Computed values

Compound	Case	experimental value	Functional	Remark	Result
MoSSe on ZrSe2	-	-	r2SCAN+rVV10 with HSE06 band edges	-	electron barrier from the lower sheet into the upper 1.218 eV
amorphous HfO$_{2}$/crystalline TiN interface, interfacial oxygen 7 nm⁻²	-	-	DFT (r2SCAN)	a learned potential made the glass	work function of the parted electrode 6.423 eV
Ru$_{2}$Si on GaP(110)	-	-	DFT (r2SCAN)	-	interface energy 0.78 J/m²
ZnSnAs$_{2}$(100) (I-42d)/Ge(100) (Fd-3m), coincidence cell 3	-	-	r2SCAN+rVV10 with HSE06 band edges	this method missed its lab check	valence offset (film less substrate) -0.34 eV; conduction offset (film less substrate) -0.36 eV
AlSb/Al0.5Ga0.5Sb on InAs(001)	-	-	HSE06 with spin–orbit coupling	-	electron barrier from the first layer into the second -0.013 eV; hole barrier from the first layer into the second -0.229 eV; computed first layer's gap 1.419 eV; computed second layer's gap 1.177 eV
Al segregated on the Si site at the C49-TiSi$_{2}$(010)/Si(001) contact interface	1.69×10¹⁴/cm²	-	DFT (r2SCAN)	a nearly equal site gives another shift; an idealized interface; this method failed its lab check	shift of the electron barrier (doped less clean) 0.20 eV
CuAu(101) on SnO2(100) (rutile structure)	-	-	r2SCAN+rVV10	this method failed a lab check: a work of adhesion's change between two substrates	work of separation 1.01 J/m²; work of adhesion (at most twice the metal's surface energy) 1.01 J/m²; contact angle 106 degrees
amorphous Si$_{x}$Hf$_{1-x}$O$_{2}$ (x = 0.9) gate dielectric on single-layer WS$_{2}$	-	-	dielectric-dependent PBE0	a learned potential made the glass; this method failed its lab check	computed insulator gap 9.132 eV
Na$_{2}$Te(110) (Fm-3m)/AlN(10-10) (P6$_{3}$mc)	-	-	r2SCAN+rVV10 with HSE06 band edges	-	valence offset (film less substrate) 1.01 eV; conduction offset (film less substrate) -1.92 eV
Pt on Si(001)	-	Pt on Si: Schottky barrier for electrons = 0.9 eV (n-type, typical value), Schottky barrier for holes = 0.25 eV (p-type; thin platinum silicide layer forms at interface)	r2SCAN with HSE06 band edges	-	electron barrier 0.66 eV; hole barrier 0.46 eV
film of PbS(100) (Fm-3m) on Ga$_{2}$AsP(100) (P-4m2) [zincblende (110)]	-	-	r2SCAN+rVV10	-	work of separation 0.45 J/m²; shortest distance across 2.34 Å; interface dipole -0.89 eV
Ga$_{2}$AsP(100) (P-4m2) [zincblende (110)]/Cu$_{2}$CdGeSe$_{4}$(001) (I-42m)	-	-	r2SCAN+rVV10 with HSE06 band edges	-	valence offset (film less substrate) -0.46 eV; conduction offset (film less substrate) 0.47 eV
(212)-oriented NiSi contact on (001)-oriented silicon, with carbon substituted for silicon at the interface	1.69×10¹⁴/cm²	-	DFT (r2SCAN)	another sort of site lies lower; the contact is strongly strained; an idealized interface; this method failed its lab check	energy relative to the main interface site (in place of Si, in the interior of Si) 0.33 eV; energy relative to the main interface site (in place of Si, in the seventh atomic layer of Si) 0.23 eV; energy relative to the main interface site (in place of Si, in the third atomic layer of Si) 0.00 eV; energy relative to the main interface site (as an interstitial, in the interface) 0.15 eV; energy relative to the main interface site (in place of Si, in the second atomic layer of Si) 0.19 eV; energy relative to the main interface site (in place of Si, in the first atomic layer of Si) 0.39 eV
Fm-3m Ac(111) on P21/m V2O5(001)	-	-	r2SCAN+rVV10	this method failed a lab check: work of separation	work of separation 5.03 J/m²
interface of In$_{0.0625}$Al$_{0.9375}$As$_{0.4375}$Sb$_{0.5625}$ with CdSe on a (110) CdSe substrate	-	-	HSE06 with spin–orbit coupling	this method failed a lab check: barrier for electrons	electron barrier from the first layer into the second -1.118 eV
film of HfO$_{2}$(100) (P4$_{2}$/nmc) on Y$_{2}$O$_{3}$(110) (Ia-3)	-	-	r2SCAN+rVV10	-	work of separation 3.24 J/m²; shortest distance across 2.08 Å; interface dipole 1.26 eV
film of CdO(100) (Fm-3m) on SnO(001) (P4/nmm)	-	-	r2SCAN+rVV10	-	work of separation 0.50 J/m²; shortest distance across 3.13 Å; interface dipole 0.37 eV
C49-TiSi2 on Si(110), with segregated In	-	-	r2SCAN with HSE06 band edges	this method failed its lab check	electron barrier 0.49 eV; hole barrier 0.63 eV
interface of NaTa$_{x}$Nb$_{1-x}$O$_{3}$ (x = 0.5) with KTaO$_{3}$ on a (001) CaHfO$_{3}$ substrate	-	-	a dielectric-dependent hybrid with spin–orbit coupling	this method failed a lab check: barrier for electrons	electron barrier from the first layer into the second 0.081 eV
interface of Hg$_{x}$Cd$_{1-x}$S (x = 0.25) with CdS on a (001) InP substrate	-	-	HSE06 with spin–orbit coupling	-	electron barrier from the first layer into the second 0.326 eV; hole barrier from the first layer into the second 0.164 eV; computed first layer's gap 1.602 eV; computed second layer's gap 2.092 eV
film of Sc$_{3}$InN(111) (Pm-3m) on Ge$_{4}$As$_{2}$Te$_{7}$(0001) (R-3m)	-	-	r2SCAN+rVV10	-	shortest distance across 2.76 Å; interface dipole -0.25 eV
CdS(10-10) (P6$_{3}$mc)/LiI(100) (Fm-3m)	-	-	r2SCAN+rVV10 with HSE06 band edges	-	valence offset (film less substrate) -0.24 eV; conduction offset (film less substrate) -3.01 eV
interface of Al$_{x}$Ga$_{1-x}$As (x = 0.375) with AlAs$_{1-x}$P$_{x}$ (x = 0.25) on a (001) Al$_{0.375}$Ga$_{0.625}$As substrate	-	-	HSE06 with spin–orbit coupling	-	electron barrier from the first layer into the second -0.319 eV; hole barrier from the first layer into the second 0.445 eV; computed first layer's gap 1.807 eV; computed second layer's gap 1.933 eV
Mo$_{x}$W$_{1-x}$S$_{2}$ (x = 0.25)/PtSSe bilayer	-	-	r2SCAN+rVV10	-	binding energy 16.04 meV/Å²; spacing 3.438 Å; interface dipole 0.034 eV
(010)-oriented NiGe contact on (001)-oriented germanium, with bismuth substituted for germanium at the interface	1.55×10¹⁴/cm²	-	DFT (r2SCAN)	an idealized interface; this method failed its lab check	energy relative to the main interface site (in place of Ge, in the interior of Ge) 1.03 eV; energy relative to the main interface site (in place of Ge, in the seventh atomic layer of Ge) 0.85 eV; energy relative to the main interface site (in place of Ge, in the third atomic layer of Ge) 0.41 eV; energy relative to the main interface site (in place of Ge, in the second atomic layer of Ge) 0.18 eV; energy relative to the main interface site (in place of Ge, in the first atomic layer of Ge) 0.00 eV; energy relative to the main interface site (in place of Ge, in the interior of NiGe) 0.94 eV
film of Sm(0001) (P6$_{3}$/mmc) on SrSb$_{2}$O$_{6}$(11-20) (P-31m)	-	-	r2SCAN+rVV10	this method failed a lab check: work of separation	work of separation 5.70 J/m²
film of PtSe$_{2}$(0001) (P-3m1) on AlInAs$_{2}$(100) (P-4m2) [zincblende (110)]	-	-	r2SCAN+rVV10	-	shortest distance across 3.21 Å; interface dipole 0.18 eV
P42/mnm IrO2(110) on R-3m GeSb2Te4(0001)	-	-	r2SCAN+rVV10	-	shortest distance across 2.04 Å; interface dipole 1.41 eV
P6/mmm ZrB2(10-11) on Cmc21 Si2N2O(010)	-	-	r2SCAN+rVV10	this method failed a lab check: work of separation	work of separation 2.39 J/m²
WSeS on MoSSe	-	-	r2SCAN+rVV10	-	binding energy 17.64 meV/Å²; spacing 3.504 Å; interface dipole 0.036 eV
interface between Mo(110) and β-gallia-type Ga$_{2}$O$_{3}$(010)	-	-	r2SCAN+rVV10	the interface didn't stay intact; this method failed a lab check: a work of adhesion's change between two substrates	work of separation 2.93 J/m²; work of adhesion (at most twice the metal's surface energy) 2.93 J/m²; contact angle 97 degrees
film of HfTe$_{3}$(001) (P2$_{1}$/m) on Ga$_{2}$Te$_{5}$(121) (I4/m)	-	-	r2SCAN+rVV10	this method failed a lab check: work of separation	work of separation 0.27 J/m²